formula	space group	case	method	remark	result	experiment
YAl(BO3)2 (10-14) surface	R-3	-	r2SCAN	-	surface energy 0.90 J/m2	-
bastnäsite lanthanum fluorocarbonate	-	-	r2SCAN	-	static permittivity 11.9	-
SrAu2SnS4	C2221	-	r2SCAN	-	energy of formation -0.84 eV/atom	-
Bi2Si4O11	P2/c	-	r2SCAN	-	volume 16.0 Å³/atom	-
Cs2O	P63/mmc	(0001) surface	r2SCAN+rVV10	the crystal distorts in a learned potential	semilocal ionisation energy 1.56 eV; semilocal electron affinity -0.16 eV	Cs2O (R-3m): electron affinity 0.6 eV
K22Ga6Te7	Fm-3m	-	r2SCAN	the magnetic order is undecided	largest atomic moment 0.10 μB; magnetisation 0.02 T; size of the spin polarisation at Fermi level 97 %	-
Sr3Ca3RhPd2	P-62m	-	r2SCAN	-	energy of formation -0.43 eV/atom	-
Mg17Zn5Ga2Se24 (101) surface	Pm	-	r2SCAN	-	surface energy 0.46 J/m2	-
TiTaC2	I4_1/amd	-	r2SCAN	-	density 9.86 g/cm³; energy above competing phases -3 meV/atom; cohesive energy 7.87 eV/atom; states at Fermi level 0.27 per eV per atom	-
MgV3O7	Pnma	neutral vanadium vacancy (Vac(V))	r2SCAN+U	-	change of the net moment by a vacancy 3 μB	-
CsSr5N10	P4/mmm	-	PBEsol	-	bulk modulus 51 GPa	-
CuGaAl2S5	C2	-	derived from HSE06, and from the study of doping limits (r2SCAN, against HSE06's band edges)	-	span between the two doping limits 1.09 eV	-
Nb3Rh (221) surface	P4/mmm	-	r2SCAN	-	surface energy 2.24 J/m2	-
PbHg10Ge4Te20 (100) surface	I-4	-	r2SCAN	-	surface energy 0.24 J/m2	-
Si14B4C17	R3m	-	HSE06	-	theoretical band gap 2.09 eV	-
InBrCl2	C2/m	-	r2SCAN+rVV10	-	volume 27.9 Å³/atom	-
La3TaSeS6	P63	(10-10) surface	r2SCAN	-	surface energy 0.41 J/m2	-
Ni2In2O7	Imma	-	r2SCAN	-	bulk modulus 221 GPa	-
PbGeO4	I4_1/a	-	HSE06	-	theoretical least direct gap 1.17 eV; theoretical band gap with spin-orbit coupling 1.19 eV	-
PbSnO4	Cmmm	-	r2SCAN	-	density 8.27 g/cm³; cohesive energy 4.31 eV/atom	-
Fe5Si3	Cmmm	-	r2SCAN	-	theoretical band gap 0.00 eV	Fe5Si3 (P63/mcm): band gap 0 eV (metallic, no gap)
TmV17B36	P6/mmm	-	r2SCAN	4f moments left out	net moment 0.00 μB/atom	-
Ac3AgSiSe7	P6_3	start: r²SCAN	GW (G₀W₀@r2SCAN)	-	theoretical band gap 2.99 eV	-
KTa4C3N2	R-3m	-	r2SCAN	-	energy of formation -0.81 eV/atom	-
ScRhO3	R32	-	r2SCAN	-	bulk modulus 218 GPa	-
Li2CuAl (001) surface	Pmmm	-	PBEsol	-	surface energy 0.88 J/m2	-
Sc4GeN3	P4mm	-	a learned potential, on a structure that the potential relaxed and DFT didn't	-	volume by a learned potential, on a structure that it relaxed and DFT didn't 14.21 Å³ per atom; formation energy by a learned potential, on a structure that it relaxed and DFT didn't -1.505 eV per atom; energy above rivals by a learned potential, on a structure that it relaxed and DFT didn't 301 meV per atom	-
AgScHfSe4 (111) surface	P4_122	-	r2SCAN	-	surface energy 0.63 J/m2	-
ScP	F-43m	-	HSE06+D3	-	net moment 0.00 μB/atom	-
La3SmNi4	Pmm2	-	r2SCAN	-	density 7.48 g/cm³; energy above competing phases 3 meV/atom; states at Fermi level 0.74 per eV per atom	-
Ce2Os3Si (0001) surface	R-3m	different surface termination	r2SCAN	-	surface energy 1.61 J/m2	-
Zr4Mn3Fe3Co2	Amm2	(110) surface	r2SCAN	-	surface energy 2.20 J/m2	-